crystal, symmetry, method, remark, result
PbPdCl₄, I-4m2, r2SCAN+rVV10, -, energy above hull 69 meV/atom; cohesive energy 3.15 eV/atom; density 4.58 g/cm³; formation energy with spin-orbit coupling -0.965 eV/atom
YTa₂CrC₄, Cmcm, DFT (r2SCAN), "metallic, and in good metals electrons carry most of the heat", bulk over shear modulus 1.89; longitudinal sound speed 6.52 km/s; transverse sound speed 3.63 km/s; mean sound speed 4.04 km/s; Debye temperature 524 K; minimum lattice thermal conductivity 1.5 W/(m K)